Computed values

Crystal & Space group & Case & Functional & Remark & Result \\
\hline
Cu & No. 225 & freestanding 1.86-nm-thick (111)-oriented thin film, 9 atomic layers, with 9 N atoms/nm² adsorbed in an ordered layer on the top face, 300 K, current along [10-1] & r²SCAN & not checked against measurements; the adsorbed layer is unstable against desorbing as molecules & width-normalized ballistic conductance 18.9 G₀/nm; ballistic conductance per unit cross-sectional area 0.787 ×10¹⁵ S/m²; ratio of ballistic conductance per cross-sectional area to that of the bulk 0.670; conductivity ratio σ/σ$_{bulk}$ assuming equal, constant relaxation times 0.477; ballistic conductance normalized to the clean-film value in the same crystallographic direction 0.664 \\
MoP & No. 187 & freestanding 0.48-nm-thick (0001)-oriented thin film, 3 atomic layers, both faces Mo-terminated, 300 K, current along [1-100] & PBEsol on rescaled r2SCAN geometries & not checked against measurements & width-normalized ballistic conductance 7.57 G₀/nm; ballistic conductance per unit cross-sectional area 1.24 ×10¹⁵ S/m²; ratio of ballistic conductance per cross-sectional area to that of the bulk 2.00; conductivity ratio σ/σ$_{bulk}$ assuming equal, constant relaxation times 1.59 \\
RuAl & No. 221 & freestanding 0.63-nm-thick (110)-oriented thin film, 3 atomic layers, with 7.9 H atoms/nm² adsorbed in an ordered layer on the top face, 300 K, current along [001] & r²SCAN & not checked against measurements; magnetic here, unlike the bulk, perhaps spuriously; functionals differ widely on its moments & width-normalized ballistic conductance 7.76 G₀/nm; ballistic conductance per unit cross-sectional area 0.951 ×10¹⁵ S/m²; ratio of ballistic conductance per cross-sectional area to that of the bulk 0.750; conductivity ratio σ/σ$_{bulk}$ assuming equal, constant relaxation times 0.594; ratio of majority-spin to total ballistic conductance 53 %; ballistic conductance normalized to the clean-film value in the same crystallographic direction 0.928 \\
Mo & No. 229 & freestanding 2.9-nm-thick (110)-oriented thin film, 13 atomic layers, with 7.1 N atoms/nm² adsorbed in an ordered layer on the top face, 300 K, current along [1-1-1] & r²SCAN & not checked against measurements & width-normalized ballistic conductance 36.2 G₀/nm; ballistic conductance per unit cross-sectional area 0.968 ×10¹⁵ S/m²; ratio of ballistic conductance per cross-sectional area to that of the bulk 0.804; conductivity ratio σ/σ$_{bulk}$ assuming equal, constant relaxation times 0.647; ballistic conductance normalized to the clean-film value in the same crystallographic direction 0.781 \\
NiAl & Pm-3m & free-standing 0.74 nm thick (111) film, 9 atomic layers, both faces Al-terminated, with 7.1 N atoms/nm² adsorbed in an ordered layer on the top face, 300 K, current along [10-1] & PBEsol on rescaled r2SCAN geometries & not checked against measurements & Sharvin conductance per width G$_{Sh}$/W at a Fermi-level offset of -0.2 eV 3.52 G₀/nm; Sharvin conductance per width G$_{Sh}$/W at a Fermi-level offset of -0.1 eV 4.24 G₀/nm; Sharvin conductance per width G$_{Sh}$/W at a Fermi-level offset of +0.1 eV 4.79 G₀/nm; Sharvin conductance per width G$_{Sh}$/W at a Fermi-level offset of +0.2 eV 4.34 G₀/nm \\
Rh & No. 225 & freestanding 1.1-nm-thick (111)-oriented thin film, 5 atomic layers, with 8 H atoms/nm² adsorbed in an ordered layer on the top face, 300 K, current along [1-21] & r²SCAN & not checked against measurements; magnetic here, unlike the bulk, perhaps spuriously; functionals differ widely on its moments & Sharvin conductance per width G$_{Sh}$/W at a Fermi-level offset of -0.2 eV 24.8 G₀/nm; Sharvin conductance per width G$_{Sh}$/W at a Fermi-level offset of -0.1 eV 23.9 G₀/nm; Sharvin conductance per width G$_{Sh}$/W at a Fermi-level offset of +0.1 eV 23.4 G₀/nm; Sharvin conductance per width G$_{Sh}$/W at a Fermi-level offset of +0.2 eV 22.9 G₀/nm \\
Ru & No. 194 & freestanding 0.41-nm-thick (11$\bar{2}$0)-oriented thin film, 3 atomic layers, 300 K, current along [1-100] & PBEsol + non-self-consistent spin-orbit coupling on rescaled r2SCAN geometries & not checked against measurements; functionals differ widely on its moments & width-normalized ballistic conductance 5.36 G₀/nm; ballistic conductance per unit cross-sectional area 1.03 ×10¹⁵ S/m²; ratio of ballistic conductance per cross-sectional area to that of the bulk 0.730; conductivity ratio σ/σ$_{bulk}$ assuming equal, constant relaxation times 0.318 \\
Ir & No. 225 & freestanding 1.09-nm-thick (110)-oriented thin film, 8 atomic layers, with 9.5 H atoms/nm² adsorbed in an ordered layer on the top face, 300 K, current along [001] & r²SCAN & not checked against measurements & Sharvin conductance per width G$_{Sh}$/W at a Fermi-level offset of -0.2 eV 13.8 G₀/nm; Sharvin conductance per width G$_{Sh}$/W at a Fermi-level offset of -0.1 eV 15.5 G₀/nm; Sharvin conductance per width G$_{Sh}$/W at a Fermi-level offset of +0.1 eV 13.3 G₀/nm; Sharvin conductance per width G$_{Sh}$/W at a Fermi-level offset of +0.2 eV 14.6 G₀/nm \\
NiSi & No. 62 & freestanding 0.67-nm-thick (010)-oriented thin film, 4 atomic layers, with 3.5 O atoms/nm² adsorbed in an ordered layer on the top face, 300 K, current along [001] & PBEsol on rescaled r2SCAN geometries & not checked against measurements & Sharvin conductance per width G$_{Sh}$/W at a Fermi-level offset of -0.2 eV 2.89 G₀/nm; Sharvin conductance per width G$_{Sh}$/W at a Fermi-level offset of -0.1 eV 2.99 G₀/nm; Sharvin conductance per width G$_{Sh}$/W at a Fermi-level offset of +0.1 eV 2.61 G₀/nm; Sharvin conductance per width G$_{Sh}$/W at a Fermi-level offset of +0.2 eV 3.46 G₀/nm \\
Al$_{3}$Sc & No. 221 & freestanding 1.89-nm-thick (111)-oriented thin film, 8 atomic layers, with 3.5 N atoms/nm² adsorbed in an ordered layer on the top face, 300 K, current along [1-21] & RPBE on rescaled r2SCAN geometries & not checked against measurements & width-normalized ballistic conductance 8.40 G₀/nm; ballistic conductance per unit cross-sectional area 0.341 ×10¹⁵ S/m²; ratio of ballistic conductance per cross-sectional area to that of the bulk 0.612; conductivity ratio σ/σ$_{bulk}$ assuming equal, constant relaxation times 0.333; ballistic conductance normalized to the clean-film value in the same crystallographic direction 0.915 \\